compound; system; theory; remark; result
gaseous RuF(OH)⁺; quartet, cation of: fluoro(hydroxo)ruthenium; B2GP-PLYP-D3(BJ)//ωB97X-D3(BJ); a ground state's spin is unsure; "electronic energy of the doublet relative to the quartet 0.30 eV; electronic energy of the sextet relative to the quartet 0.24 eV"
gaseous OsMe2⁻; quartet, anion of: dimethylosmium; PBE0-D3(BJ)//ωB97X-D3(BJ); -; electronic energy of the doublet relative to the quartet 0.16 eV
gaseous TaClBr; name: bromochlorotantalum; PBE0-D3(BJ)//ωB97X-D3(BJ); "the doublet is spin-contaminated, so the true gap may differ much; a ground state's spin is unsure"; electronic energy of the doublet relative to the quartet 0.25 eV
gaseous NbF2Cl⁻; quartet, anion of: chlorodifluoroniobium; PBE0-D3(BJ)//ωB97X-D3(BJ); a ground state's spin is unsure; electronic energy of the doublet relative to the quartet 0.26 eV
gaseous MoCpCl2; name: dichloro(cyclopentadienyl)molybdenum; B2GP-PLYP-D3(BJ)//ωB97X-D3(BJ); the doublet is spin-contaminated, so the true gap may differ much; electronic energy of the doublet relative to the quartet 0.23 eV
gaseous IrOF3⁻; quartet, anion of: trifluorooxoiridium; PBE0-D3(BJ)//ωB97X-D3(BJ); a ground state's spin is unsure; electronic energy of the doublet relative to the quartet 0.05 eV
gaseous MoCl2(PMe3)2⁺; quartet, cation of: dichlorobis(trimethylphosphine)molybdenum; PBE0-D3(BJ)//ωB97X-D3(BJ); a ground state's spin is unsure; electronic energy of the doublet relative to the quartet 0.08 eV